Calculations on Mo at an Al site of the [001] Σ5 (310) symmetric tilt grain boundary in θ-CuAl2 (0.91 nm² per solute atom) with DFT-r2SCAN (remark: not checked against measurements) yield a minimum segregation energy over all sites, relative to a substitutional site in bulk CuAl2 (negative if bound) of -0.56 eV.

Calculations on Ti substituting for Cu at the coincidence interface of Al-terminated θ-CuAl2(001) with two sheets of graphene (one solute atom per 1.08 nm², matched at 3:20 surface cells, rotated by 15°, graphene strained by 3.5% and -0.4%) with r2SCAN+rVV10 (remark: not checked against measurements; an idealized interface, with no sites tried inside the graphene; may depend strongly on the coverage) yield a minimum segregation energy over all sites, relative to a substitutional site in bulk CuAl2 (negative if bound) of -0.32 eV.

Calculations on Co substituting for Al at the coincidence interface of Al-terminated θ-CuAl2(001) with Ti(0001) (occupying the Al lattice site 0.8 Å from the boundary plane, 1.08 nm² of interface per impurity atom, 3:15 surface cell coincidence, in-plane misorientation 15°, Ti slab strained by 0.1% and -3.6%) with DFT-r2SCAN (remark: not checked against measurements; an idealized interface, with no sites tried inside the Ti; the partner has distorted; may depend strongly on the coverage; the host has moments that may be an artifact; the interface was relaxed in a higher electronic state) yield an energy of the segregated solute minus that of the solute on a substitutional site in bulk CuAl2 of -0.61 eV.

Calculations on manganese substituting for aluminum at the coincidence interface between Al-terminated θ-CuAl2(001) and O-terminated α-quartz SiO2(0001) (solute coverage 1 atom per 1.08 nm², 3:5 coincidence cell, 15° rotation, SiO2 strained 3.5% and -0.4%) with RPBE (remark: not checked against measurements; an idealized interface, with no sites tried inside the SiO2; the partner has distorted) yield a minimum segregation energy over all sites, relative to a substitutional site in bulk CuAl2 (negative if bound) of -0.12 eV.